crystal  space group  method  remark  result
In₃Ni₂La₃  C2/m, monoclinic  r2SCAN  metallic, and in good metals electrons carry most of the heat  Pugh ratio (K/G) 2.30; v_l 3.61 km s⁻¹; shear-wave speed c_s 1.90 km s⁻¹; Debye sound velocity v_D 2.12 km s⁻¹; Debye temperature θ_D 216 K; minimum lattice thermal conductivity 0.48 W/(m·K)
CuNi₂Y₆  Immm, orthorhombic  r2SCAN  -  R at λ = 450 nm 52 %; R at λ = 550 nm 56 %; R at λ = 633 nm 57 %; R at λ = 650 nm 57 %
Pd₃NbHf₄  P4/mmm, tetragonal  r2SCAN  -  d_NN(Hf–Pd) 2.87 angstrom; d_NN(Hf–Nb) 2.93 angstrom
Au₂Li₂KAs₂  R-3m, rhombohedral  r2SCAN  -  plasma energy 3.96 eV; rms electron group velocity at E_F 9.32 ×10⁵ m/s; ρλ 29.4 ×10⁻¹⁶ Ω m²; lowest Drude plasma frequency 0.15 eV; largest intraband plasma frequency 4.85 eV; ρ_0λ along the best axis 19.6 ×10⁻¹⁶ Ω m²
ordered NbTe₀.₅S₁.₅  Pm, monoclinic  r2SCAN+rVV10  -  elastic constant C11 156 GPa; elastic constant C12 46.0 GPa; elastic constant C13 8.5 GPa; elastic constant C22 152 GPa; elastic constant C23 8.4 GPa; elastic constant C33 40.5 GPa
Ru₄MnCr  Amm2, orthorhombic  r2SCAN  -  calculated VBM–CBM gap 0.00 eV
Sc2GaVO6  R3  r2SCAN+U  -  Pugh ratio (K/G) 5.10; v_l 7.25 km s⁻¹; shear-wave speed c_s 2.86 km s⁻¹; Debye sound velocity v_D 3.24 km s⁻¹; Debye temperature θ_D 437 K; minimum lattice thermal conductivity 1.5 W/(m·K)
V2Fe3Ge2  R3m  r2SCAN  -  B_0 227 GPa
diyttrium trisulfate (Y₂(SO₄)₃)  R-3c, rhombohedral  HSE06  -  calculated minimum direct energy gap 7.79 eV; calculated E_gap with SO coupling 7.79 eV
MoPbCl₆  C2/c, monoclinic  r2SCAN+U+rVV10  -  energy above the convex hull 1 meV per atom; ρ_calc 4.18 g/cc; ΔH_f (incl. SOC) -1.143 eV/atom
Au₃Ag₄  C2/m, monoclinic  r2SCAN  -  partial DOS of Ag 4d states at E_F per eV and Ag atom 0.038; partial DOS of Au 5d states at E_F per eV and Au atom 0.066
Co₂Gd₃Ge₄  C2/m, monoclinic  r2SCAN  -  plasma energy 2.04 eV; rms electron group velocity at E_F 2.89 ×10⁵ m/s; ρλ 36.7 ×10⁻¹⁶ Ω m²; lowest Drude plasma frequency 1.60 eV; largest intraband plasma frequency 2.37 eV; ρ_0λ along the best axis 29.9 ×10⁻¹⁶ Ω m²
Mg₂Se₃O₈  C2/c, monoclinic  r2SCAN  -  elastic constant C11 77.8 GPa; elastic constant C12 21.0 GPa; elastic constant C13 22.9 GPa; elastic constant C22 91.2 GPa; elastic constant C23 14.4 GPa; elastic constant C33 94.9 GPa
Sc8CSe3S3  R-3m  r2SCAN  -  sulfur 3p occupation number per atom 4.7; occupied S 3p band centre relative to E_F -5.64 eV
Co₂Ti₂Sc  I4/mmm, tetragonal  r2SCAN  -  V_zz(Sc) 2.04 ×10²¹ V/m²; Sc-site field-gradient asymmetry parameter 0.00; magnitude of C_Q(Sc) 10.8 MHz; highest Sc NQR frequency 2.32 MHz; V_zz(Ti) 3.43 ×10²¹ V/m²; Ti-site field-gradient asymmetry parameter 0.00
BiNi₅Sc₁₂  Immm, orthorhombic  r2SCAN  -  magnetic polarization J 0.048 T; spin polarisation at the Fermi level 12 %